Calculated properties

According to PBE0-D3(BJ)/SMD//B3LYP-D4, Si-N bond scission by aqueous HF in Si(NHSiH3)F2-NHSiH3 (a model cluster for Si3N4) (3 further explicit waters, etchant at 1 mol/L, associative path) (remark: this method missed its lab check; ωB97M-V's Si-N barriers are far below those from measured etch rates) has an effective activation Gibbs energy at 25 °C (maximum rise above the lowest preceding minimum, reactants included) of 42.9 kJ/mol and a log10 k (Eyring, per bond, k in s⁻¹, 25 °C, 1 M etchant) of 5.3.
According to PBEsol + non-self-consistent spin-orbit coupling on rescaled r²SCAN geometries, WSi2 in I4/mmm (remark: not checked against measurements) has a bulk Sharvin conductance per unit area in the [001] direction at room temperature of 0.148 ×10¹⁵ S/m².
At the B2GP-PLYP-D3(BJ)//ωB97X-D3(BJ) level, the gas-phase dissociative ionization e⁻ + SiH2(OMe)2 → SiH(OMe)2⁺ + H + 2 e⁻ (remark: not checked against measurements) shows a thermodynamic energy threshold E_thr at 0 K of 10.20 eV.
At the scalar-relativistic r²SCAN level, a two-atom system of uncharged Hf and Ir in free space (lowest electronic state found, positive if the Ir end is positive) shows a permanent dipole moment (PDM) at R = 0.45 Å of -1.51 D, a permanent dipole moment (PDM) at R = 0.5 Å of -1.82 D, a permanent dipole moment (PDM) at R = 0.6 Å of -2.04 D, a permanent dipole moment (PDM) at R = 0.7 Å of -5.28 D, a permanent dipole moment (PDM) at R = 0.8 Å of -4.09 D and a permanent dipole moment (PDM) at R = 0.9 Å of -3.71 D.
At the HSE06 hybrid DFT level, a Si dangling bond (backed by two Si and one Ge) with added H near the interface of HfO2/SiO2 on Si0.5Ge0.5(001) strained to Si (0.6 Å into the Si0.5Ge0.5 from interface 4, the lower (001) face of Si0.5Ge0.5 against SiO2) (remark: one site in one model; a lower structure may be missing; includes a wider rearrangement of the stack; this method missed its lab check) shows a binding energy (positive if bound) relative to interstitial H 6.7 Å into the Si0.5Ge0.5 (Fermi level at the VBM of Si0.5Ge0.5) of 2.25 eV.
At the HSE06 hybrid DFT level, amorphous gallium zinc oxide (Ga:Zn = 1:1 in atomic ratio) with interstitial oxygen (at a site where it rests at charge 0 as a peroxide ion, with O bonded to Ga at 1.91 Å, Zn at 2.00 Å, and O bonded to Ga at 1.89 Å, Zn at 2.32 Å) (remark: a learned potential made the glass; not checked against measurements, and a related check on crystals missed; a single hole may be bound too weakly; one site in one model; a lower form of another sort isn't counted) shows a U_eff of -1.16 eV.
At the harmonic transition-state theory on rev-vdW-DF2 level, the elementary step CH2NH* → CHNH* + H* at the Co/Si-terminated (110) surface of CoSi2 (remark: this method missed its lab check on barriers) shows a 200 °C forward rate constant, log10(k/s⁻¹) of 7.8, a 300 °C forward rate constant, log10(k/s⁻¹) of 8.6, a 400 °C forward rate constant, log10(k/s⁻¹) of 9.3, a log10 of the reverse reaction rate per site in s⁻¹ at unit coverages and 300 °C of 10.0 and a log₁₀ of the surface reaction probability per collision from the gas phase at 300 °C of 0.0.
At the r²SCAN on r²SCAN+rVV10 geometries level, a surface Ga atom (bonded to 3 O, and to F of the adsorbate; 1.8 Å below the adsorbate-free surface's top heavy atom) beside reacted XeF2 (split into Xe (on Zn) and 2 × F (on Ga)) on pristine am-InGaZnO4 surface (coverage 0.86 per nm²) (remark: one small patch, and a learned potential made the glass; other products may be lower) shows a net Bader charge of the gallium atom in the ground state of 1.94 e and a Ga Bader charge (core-hole state, incl. hole charge) of 2.33 e.